DFT results

We ran ωB97M-V//ωB97X-D3(BJ) on the reaction ScBr2(NH2)⁺(g) → ScBr(NH2)⁺(g) + Br(g) (remark: not checked against measurements) and found that its dissociation energy at 0 K is 1.54 eV.

We ran ωB97M-V//ωB97X-D3(BJ) on the gas-phase dissociation Si(SiMe3)Cl2⁻ → SiCl2⁻ + SiMe3 (remark: not checked against measurements) and found that its dissociation energy at 0 K is 2.86 eV.

When the dissociation of rearranged FeI3⁺ into FeI2 and I⁺ in the gas phase is calculated with ωB97M-V//ωB97X-D3(BJ) (remark: not checked against measurements; unsure, as CCSD(T) disagrees; includes a large, rough spin-orbit shift), the dissociation energy at 0 K is 2.46 eV.

We ran ωB97M-V//ωB97X-D3(BJ) on the gas-phase dissociation WCp(CO)2⁻ → WCp(CO)⁻ + CO (remark: not checked against measurements; a ground state's spin is unsure; spin-contaminated) and found that its dissociation energy at 0 K is 2.83 eV.

We ran ωB97M-V//ωB97X-D3(BJ) on the gas-phase dissociation TaF(OH)⁻ → TaF⁻ + OH (remark: not checked against measurements; a ground state's spin is unsure) and found that its dissociation energy at 0 K is 5.89 eV.

When the gas-phase fragmentation [AsH2(NH2)]⁺ → [AsH2]⁺ + NH2 is calculated with ωB97M-V//ωB97X-D3(BJ) (remark: not checked against measurements), the dissociation energy at 0 K is 3.34 eV.

We ran ωB97M-V//ωB97X-D3(BJ) on the gas-phase dissociation SeCl(OMe)⁺ → SeCl⁺ + OCH3 (remark: not checked against measurements) and found that its dissociation energy at 0 K is 2.90 eV.

When the dissociation of MoCl⁻ into Mo⁻ and Cl in the gas phase is calculated with ωB97M-V//ωB97X-D3(BJ) (remark: not checked against measurements; a ground state's spin is unsure), the dissociation energy at 0 K is 4.35 eV.